Calculated properties

[HSE06 ΔSCF on r²SCAN geometries] amorphous InGaZnO4 (cooled at 270 K/ps), Ga atom (neighbours O at 1.83, 1.86, 1.89 and 1.91 Å; nearest metal Ga at 2.84 Å), defect-free, quenched sample 7 (remark: not checked against measurements; a learned potential made the glass): core-level Ga 2p binding-energy shift (relative to its element's mean in the defect-free film) = 0.60 eV